DFT results

Compound  Space group  Functional  Remark  Result
HgZn3O4  #31  HSE06 + SOC  -  600 K intrinsic carrier concentration 2.9e+14 cm⁻³
Ba3SrBi2O9  #164  HSE06 + SOC  -  900 K intrinsic carrier concentration 1.6e+16 cm⁻³
K2NaBP2  #12  r²SCAN + SOC  -  900 K intrinsic carrier concentration 6.9e+14 cm⁻³
tetragonal LaBiOS2  -  HSE06 + SOC  -  300 K intrinsic carrier concentration 8.1e+13 cm⁻³
In2Te2S  #12  r²SCAN + SOC  -  600 K intrinsic carrier concentration 8.1e+13 cm⁻³
Ba3AlP3  Cmce  HSE06 + SOC  -  600 K intrinsic carrier concentration 3.2e+14 cm⁻³
Sr2MgP2  #36  HSE06 + SOC  -  900 K intrinsic carrier concentration 3.5e+14 cm⁻³
Cu2GaAlO4  P-3m1  r²SCAN + SOC  -  900 K intrinsic carrier concentration 9.9e+15 cm⁻³
zinc selenide  #160  r²SCAN + SOC  -  900 K intrinsic carrier concentration 3.1e+14 cm⁻³
MgZn4Te5  #156  HSE06 + SOC  -  900 K intrinsic carrier concentration 6.9e+13 cm⁻³
BaSrOTe  #129  r²SCAN + SOC  -  900 K intrinsic carrier concentration 1.1e+15 cm⁻³
Rh2UO6  #136  HSE06 + SOC  The electrons are so heavy that they may hop rather than move in bands, which the calculation assumes  900 K intrinsic carrier concentration 1.1e+16 cm⁻³